3C-SiC, silicon on the carbon site, 3C polytype, charge +1, spin 1/2, about Cs symmetry, nucleus: Si with 3 C at 1.86 to 1.88 Å and 1 Si at 2.16 Å, 2.16 Å from the atom with the most spin, mean of 2 alike by HSE06 (remark: the isotropic part lacks core polarization) -> isotropic part of the ²⁹Si hyperfine tensor 7.32 MHz, anisotropic ²⁹Si hyperfine constant b (A∥ = a + 2b) -2.94 MHz
rearranged form of bare C54-TiSi2(001), after adsorbing 5.1 S per nm², reaction S(g) → S(surface), 1.57 nm² cell by rev-vdW-DF2//r2SCAN+rVV10 (remark: not checked against measurements; a rebuilt layer, which a real surface needn't reach) -> average reaction energy from zero to this coverage -5.19 eV
initially bare Ir(100), after adsorbing 3.4 Cl per nm², reaction HCl(g) → Cl(surface) + 1/2 H2(g), 1.18 nm² cell by rev-vdW-DF2//r2SCAN+rVV10 (remark: r2SCAN+rVV10 missed its lab check) -> average reaction energy from zero to this coverage -1.21 eV
P-for-Al substitution at the CSL interface of IrAl(110) and WC-type TaN(0001) (Ta-terminated), interfacial solute density of one atom per 1.14 nm², 9:16 surface cells in coincidence at 5.9°, TaN side strained by -0.4% and -4.2% by RPBE (remark: the same calculation in r2SCAN missed its lab check; an idealized interface, with no sites tried inside the TaN; the conductor would break within itself first) -> change in ideal work of separation per segregant atom, Rice-Wang thermodynamic model, segregant on the TaN fracture surface (negative if embrittling) -0.48 eV
the aqueous cleavage of the Si-N bond of Si(OH)3-NH2 (a cluster model of silicon nitride) by H3PO4 with H3O⁺, 3 further explicit waters, etchant at 1 mol/L, its parts already together, associative path by ωB97M-V/C-PCM//B3LYP-D4 (remark: this method missed its lab check; ωB97M-V's Si-N barriers are far below those from measured etch rates) -> ΔG‡(25 °C, largest rise from reactants or any earlier minimum) 25.7 kJ/mol, log10 of the pseudo-first-order Eyring rate constant per bond in s⁻¹ at 25 °C and 1 mol/L preassociated etchant 8.3
gaseous CrO2Et2, name: diethyldioxochromium by CCSD(T)//ωB97X-D3(BJ) (remark: not checked against measurements; a large triples correction) -> EA_v 1.68 eV, vertical detachment energy (VDE) of the anion 2.60 eV
InAlP2 in P-4m2, interstitial C by r2SCAN with HSE06 band edges (remark: a lower state may be missing; a charge may not be stable) -> maximum stable charge state, q_max 2 e
MoP in P-6m2, B_i diffusion by r2SCAN+rVV10 on rescaled r2SCAN geometries (remark: not checked against measurements) -> migration barrier for 3D diffusion without ZPE correction 1.71 eV, 3D diffusion barrier with r2SCAN zero-point correction 1.72 eV
aqueous cleavage of the In-O bond of In(OH)2(H2O)-OSn(OH)3 (a cluster model of an oxide of In, Ga, Zn or Sn, such as IGZO or ITO) by HF2⁻, 3 additional explicit water molecules, 1 M etchant, pathway in which the metal first binds the incoming group by ωB97M-V/C-PCM//B3LYP-D4 (remark: this method missed its lab check; the change with temperature is unreliable; the metal has fewer neighbors than in many solids, so may react far more easily than its film; the metal may hold too few waters; ωB97M-V's barriers on metals are below measured ones; forms with a further bridge, which can be much lower, were left out) -> decadic logarithm of the Eyring–Polanyi rate per bond in s⁻¹ at 80 °C with etchant at 1 mol dm⁻³ 4.1
MoO2Cl2 on the Cu(100) surface with a c(2×2) layer of Cl adatoms at fourfold hollow sites, 0.5 ML, not dissociated, surface concentration 0.99E14 cm-2 by r2SCAN+rVV10 -> slab deformation energy 0.00 eV, adsorbate strain energy (distortion/interaction analysis) 0.01 eV, adsorbate-slab interaction energy, excluding deformation energies -0.44 eV, nonlocal dispersion contribution to the adsorption energy -0.31 eV, ΔZPVE upon adsorption 0.01 eV, largest harmonic wavenumber of the adsorbed species 1031 1/cm
a-TiSi2O6, reaction Si-O + H2O → Si-OH + H-O of one molecule with one Si-O bond, for cleavage of an individual 1.66 Å Si–O bond chosen for a low-lying transition state, target Si bearing 4 O, departing O shared by 1 Si and 1 Ti, bridging angle 142° by PBE0-D3(BJ) on r2SCAN+rVV10 geometries (remark: barely checked against measurements; a learned potential made the glass; other bonds change too; probably about 0.2 eV too low, to judge by coupled cluster on molecules; the search is unsure in glasses with a metal) -> activation energy relative to the molecule's lowest-energy state next to the bond 0.45 eV
bimolecular gas-phase exchange Ti(C2H5)Cl3 + Zn(C2H5)2 → Ti(C2H5)2Cl2 + Zn(C2H5)Cl by PBE0-D3(BJ)//ωB97X-D3(BJ) (remark: not checked against measurements) -> heat of reaction ΔH at 298 K 8.1 kJ/mol
amorphous Ga2O3, Ga atom (with a share of the trapped electrons; neighbours O at 1.91, 1.93 and 1.95 Å; nearest metal Ga at 2.45 Å; 1.14 Å from the defect) at an O vacancy with one H 2.5 Å away (charge -1; as H on metal; the missing O was bonded to 3 Ga; the metals nearest to the vacant site are Ga at 1.1 Å, Ga at 1.6 Å, Ga at 2.5 Å, Ga at 3.1 Å and Ga at 3.4 Å) by HSE06 on r2SCAN geometries (remark: such values missed their lab check; a learned potential made the glass; metals trap two of the electrons) -> gallium-71 quadrupolar coupling C_Q -16.4 MHz, quadrupole asymmetry parameter η 0.62
(11-20) slab in vacuum with 10 cation layers cleaved from bulk wurtzite GaN (space group P6_3mc), H2O uptake: 3 per 29 Å² per face by r2SCAN+rVV10 (remark: not checked against measurements; sensitive to the arrangement of H; the k-mesh can miss a band edge) -> EA (bulk band edge, mean of both faces) 3.41 eV
reaction Rh(EtCp)(cod)* → Rh(cyclo[CH2CH2CHCHCH2CHCHCH])(EtCp)* + H* on Rh(111) precovered with 5.7 NH per nm², 1.57 nm² cell, cod: 1,5-cyclooctadiene by harmonic transition-state theory on RPBE//rev-vdW-DF2 (remark: any barrier to entering the layer is left out; may be too fast, as any rise to the separated fragments isn't counted) -> common logarithm of the reaction probability per surface collision from the gas phase at 300 °C, layer blocking not included -25.8
GaAs, vacancy-hydrogen pair (V_As–H_i), total magnetization (μB): 1 for q = +1, 0 for q = 0 by r2SCAN (remark: one charge is never the lowest (negative U); from an extrapolated curve; such values missed their lab check) -> relaxation energy in charge state +1, from the equilibrium geometry of charge state 0 0.59 eV
shorted FeCAP made of (001)-oriented Pca21 Hf0.5Zr0.5O2 and Mo(110) electrodes, film 8 cation planes thick, ordered alloying, bcc Mo at the film's in-plane lattice constant, sharp monodomain, cubic fluorite reference for P, Ti monolayer substituting the top electrode's film-side first plane, polarization pointing from the bottom interface toward the top by RPBE on r2SCAN+rVV10 geometries (remark: not checked against measurements; a band edge is near the Fermi level in r2SCAN+rVV10, so carriers may spill into the film; electrons in the film probably pin an interface's barrier) -> top-interface electron Schottky barrier shift with respect to the unmodified interface -1.05 eV
rutile SnO2 in P42/mnm, niobium-zinc pair (Nb_Sn–Zn_Sn), charge +1, spin 1, about C1 symmetry, nucleus: Sn with 6 O at 2.03 to 2.08 Å, 4.7 Å from the atom with the most spin by r2SCAN on HSE06 geometries (remark: the isotropic part lacks core polarization) -> isotropic ¹¹⁹Sn hyperfine coupling constant A_iso 21.9 MHz, anisotropic ¹¹⁹Sn hyperfine coupling constant b (A∥ = a + 2b) 0.17 MHz
the aqueous cleavage of the Ge-Ge bond of GeH3-GeH3 (a cluster model of germanium) by water (helped by NH3), 3 further explicit waters, etchant at 1 mol/L, direct path with no adduct by PBE0-D3(BJ)/SMD//B3LYP-D4 (remark: this method missed its lab check) -> Gibbs energy change ΔG for forming the prereaction complex from the separated reactants at 25 °C 23.3 kJ/mol, ΔG(TS1) vs. separated reactants (Ge-O forms, Ge-Ge breaks, H transfer, 25 °C) 120.9 kJ/mol, Gibbs free energy of the intermediate (bond cleaved, new group on the central atom) relative to the separated reactants at 25 °C 109.1 kJ/mol, ΔG‡(TS2, H transfer) measured from the separated reactants at 25 °C 127.5 kJ/mol, relative Gibbs energy of the post-reaction complex (25 °C, separated reactants as zero) 49.6 kJ/mol
HfO2(001) (monoclinic, hydroxylated, 7.6 bridging OH/nm²), band of the O-H stretch of hydrogen-bonded OH bonded to two Hf (the higher in wavenumber of 2 such; one mode per cell) at the reacting site after the step O-H* + (O)2HfCl2* → (O)3HfCl* + HCl (earlier: HfCl4 binds at O-H and loses Cl as HCl, then the grafted group loses Cl as HCl to another O-H; one surface proton had also moved), 1.1 nm² surface cell by r2SCAN+rVV10 (remark: not checked against measurements; the product may have lower forms) -> surface-normal component of the infrared intensity per cell 4.1 km/mol
bixbyite In2O3, aluminum-silicon pair (Al_In–Si_In), most favourable atomic arrangement for each defect charge by r2SCAN (remark: not checked against measurements) -> lowest diagonal component of the elastic dipole tensor in its principal axes, for charge state +1 and a Fermi level at the valence band edge (positive if it swells the crystal) -24.8 eV, P2 (principal elastic dipole components ordered P1 ≤ P2 ≤ P3, positive = expansive), q = +1, EF = E_VBM -21.6 eV, P1 in the +1 charge state for EF = Ev (elastic dipole principal values ordered P1 ≥ P2 ≥ P3, positive for dilatation of the crystal) -11.3 eV
InAl7N8 in Cm, interstitial manganese atom, ordered alloy, at μ_Mn = -1.12 eV with the elemental reference set to zero by r2SCAN with HSE06 band edges (remark: a lower state may be missing; not checked against measurements) -> formation energy E_f of the defect with charge +2 for a Fermi level at the top of the valence band 0.50 eV, formation energy E_f of the defect with charge +1 for a Fermi level at the top of the valence band 4.01 eV, formation energy E_f of the defect with charge 0 for a Fermi level at the top of the valence band 7.28 eV, formation energy E_f of the defect with charge -1 for a Fermi level at the top of the valence band 11.98 eV, formation energy E_f of the defect with charge -2 for a Fermi level at the top of the valence band 17.14 eV, ΔHf (EF = E_VBM + Eg/2) 5.03 eV
amorphous In-Ga mixed oxide with a molar In-to-Ga ratio of 1:2, O atom (bonded to 1 In and 2 Ga; 2.56 Å from the defect) at interstitial H (charge -1; as a hydroxyl; nearest metals Ga at 2.4 Å, Ga at 2.6 Å, In at 2.7 Å, Ga at 2.9 Å and In at 2.9 Å) by r2SCAN (remark: not checked against measurements; a learned potential made the glass; metals trap two of the electrons, and in HSE06 such forms are almost never as stable as charge +1; includes a lasting rearrangement of the glass; without the cell's charged background, about 0.2 eV higher per unit of positive charge; with the core hole its sign may differ) -> O 1s XPS binding energy shift (initial-state approximation) referenced to the mean of all O sites in the defect-free film -0.18 eV, initial-state O 1s core-level binding energy shift relative to the same atom in the defect-free structure -0.23 eV
surface reaction SiHCl3* → SiHCl2* + Cl* on CoSi (100), Co/Si-terminated, carrying 8.5 Cl per nm² beforehand, supercell area of 1.17 nm² by r2SCAN+rVV10//rev-vdW-DF2 (remark: the same calculation in rev-vdW-DF2 missed its lab check on clean surfaces' barriers; the saddle has no imaginary mode on a rigid slab; the layer rearranges into a higher form than its reference, and a lower one may exist; the slab's lower magnetic state isn't used; it binds differently on the clean surface) -> transition-state energy relative to that on the clean surface, both referenced to the gas phase 3.55 eV
amorphous In-Zn mixed oxide with a molar In-to-Zn ratio of 1:3, O atom (neighbours Zn at 1.95 Å (which has 4 O), Zn at 2.03 Å (5 O), Zn at 2.11 Å (4 O), In at 2.19 Å (5 O); 1.75 Å from the defect) at an O vacancy (charge +2; the missing O was bonded to 1 In and 2 Zn; nearest metals Zn at 2.2 Å, In at 2.2 Å, Zn at 2.2 Å, Zn at 2.5 Å and Zn at 2.8 Å), broadening = 1 eV, energy calibrated to expt. ZnO peak by LAK with a full core hole on r2SCAN geometries (remark: such values missed their lab check; a learned potential made the glass) -> O K-edge absorption threshold (taken at a cross-section of 0.25 Mb) 531.52 eV, normalized first moment of the O K-edge XAS spectrum over 528–548 eV 538.34 eV, 1st peak energy in O K-XANES (of 4 peaks) 533.2 eV, position of the 2nd of 4 oxygen K-edge absorption peaks 535.9 eV, E_peak (O K-edge absorption, peak 3 of 4) 537.2 eV, E_peak (O K-edge XAS, peak 4 of 4) 539.4 eV
amorphous Ga-Zn mixed oxide with a molar Ga-to-Zn ratio of 1:2, Ga atom (with a share of the trapped electrons; neighbours O at 1.90, 1.94 and 1.97 Å; nearest metal Zn at 2.40 Å; 1.92 Å from the defect) at an O vacancy holding one H (charge -1; as H on metal; the missing O was bonded to 2 Ga and 1 Zn; nearest metals Zn at 1.8 Å, Ga at 1.9 Å, Ga at 2.1 Å, Zn at 2.7 Å and Ga at 3.4 Å) by HSE06 ΔSCF on r2SCAN geometries (remark: not checked against measurements; a learned potential made the glass; metals trap two of the electrons, and in HSE06 such forms are almost never as stable as charge +1; without the cell's charged background, about 0.2 eV higher per unit of positive charge) -> Ga 2p core-level binding energy shift relative to the Ga average in the defect-free film -0.64 eV
amorphous In-Zn oxide (In:Zn = 1:1), O atom (bonded to 1 In and 3 Zn; 3.63 Å from the defect) at interstitial H (charge -1; as a hydroxyl; nearest metals Zn at 2.5 Å, Zn at 2.6 Å, Zn at 2.7 Å, In at 2.9 Å and Zn at 3.2 Å) by HSE06 on r2SCAN geometries (remark: such values missed their lab check; a learned potential made the glass; it may ionize in a larger cell; metals trap two of the electrons, and in HSE06 such forms are almost never as stable as charge +1) -> ¹⁷O NMR quadrupolar coupling parameter C_Q 3.54 MHz
the reaction CH3C(CH)CH2* → CH3CCH2* + CH* on Al/Cu-terminated η2-CuAl(001) (axes b < c < a) by harmonic transition-state theory on r2SCAN+rVV10//rev-vdW-DF2 (remark: the same calculation in rev-vdW-DF2 missed its lab check on barriers) -> log10 k_fwd (s⁻¹) at 200 °C -11.5, log10 k_fwd (s⁻¹) at 300 °C -7.3, log10 k_fwd (s⁻¹) at 400 °C -4.4, log10 of the site-normalized backward rate constant in s⁻¹ at unit coverages, 300 °C -1.4
cubic SrTiO3 (Pm-3m) containing 2.1×10²¹ cm⁻³ substitutional Sb on Ti sites (12.5% site fraction), periodically repeated neutral dopants, lattice constants fixed at the undoped r2SCAN values, no SOC by TASK on r2SCAN geometries (remark: not checked against measurements; forms that distort the whole host were lower) -> electron Fermi energy (EF − Ec) from the unperturbed host band structure at the same carrier concentration 0.203 eV, Fermi-level DOS of the undoped crystal in the rigid-band approximation (RBA) at the same electron density n 1.7e+22 per eV per cm³
the aqueous cleavage of the Ti-O bond of TiF3-OSi(OH)3 (a cluster model of a silicate of Ti) by acid hydrolysis with H3O⁺, 3 further explicit waters, etchant at 1 mol/L, hydrolysis by ωB97M-V/SMD//B3LYP-D4 (remark: this method missed its lab check; the metal has fewer neighbors than in many solids, so may react far more easily than its film; the metal may hold too few waters; ωB97M-V's barriers on metals are below measured ones; forms with a further bridge, which can be much lower, were left out) -> gas-phase electronic component of the free-energy barrier at 25 °C 68.3 kJ/mol, continuum solvation component of the Gibbs free energy barrier at 25 °C -14.7 kJ/mol, ΔZPE‡ at 25 °C -2.8 kJ/mol, thermal enthalpy contribution to ΔG‡ at 25 °C -3.9 kJ/mol, −TΔS‡ at 25 °C 8.0 kJ/mol
niobium (110) surface, bare before adsorption, with 4.3 × 10¹⁴ Br atoms/cm² adsorbed, reaction 1/2 Br2(g) → Br(surface), 0.92 nm² supercell by rev-vdW-DF2//r2SCAN+rVV10 (remark: r2SCAN+rVV10 missed its lab check) -> average reaction energy from zero to this coverage -3.16 eV, average reaction energy from 3.3 per nm² to this coverage -2.97 eV
NbN in P-6m2, dissolved Au, chemical-potential range limited by precipitation of the pure elements or by vacancies forming spontaneously, without other compounds as competing phases by optB86b-vdW on r2SCAN geometries (remark: not checked against measurements) -> equilibrium activation energy for diffusion by the interstitial mechanism, relative to its most stable site (Nb-rich limit) 9.79 eV, equilibrium activation energy for diffusion by the interstitial mechanism, relative to its most stable site (N-rich limit) 12.46 eV